* Ca(HSeO4)2·H2O (space group #14): r2SCAN+rVV10 E_form -1.26 eV atom⁻¹
* Sc2Zr2Ir3 (space group #166): DFT-r2SCAN E_form -0.97 eV atom⁻¹
* Ag2AuSiTe4 (space group #121): r2SCAN+rVV10 E_form -0.03 eV atom⁻¹
* Rb6BrF5 (space group #12): r2SCAN+rVV10 E_form -2.71 eV atom⁻¹
* Co2FeS4 (space group #91): DFT-r2SCAN E_form -0.49 eV atom⁻¹
* Hf4V2C3S3 (space group #15): DFT-r2SCAN E_form -1.24 eV atom⁻¹
* TbZn12 (space group I4/mmm): DFT-r2SCAN E_form -0.22 eV atom⁻¹
* C6H17Cl2N3O5Pt (space group P-1): r2SCAN+rVV10 E_form -0.54 eV atom⁻¹
* Ba2HBr2F (space group P-4m2): r2SCAN+rVV10 E_form -2.59 eV atom⁻¹
* CaLa3Ge2 (space group Pmc21): DFT-r2SCAN E_form -0.68 eV atom⁻¹
* KTaCl2F4 (space group #132): DFT-r2SCAN E_form -2.92 eV atom⁻¹
* Mn2CoPd (space group #123): DFT-r2SCAN E_form -0.31 eV atom⁻¹
* Cu2InIrO6 (space group C2/c): DFT-r2SCAN E_form -0.95 eV atom⁻¹
* PbO2 (lead(IV) oxide) (space group #141): DFT-r2SCAN E_form -0.89 eV atom⁻¹; vs measured: PbO2 (P42/mnm): formation enthalpy = -65 kcal/mol, or -0.94 eV/atom (291 K)
* Tl2ReI4Cl2 (space group #12): r2SCAN+rVV10 E_form -0.61 eV atom⁻¹
* Tl2Ag2NpS4 (space group #12): DFT-r2SCAN E_form -0.87 eV atom⁻¹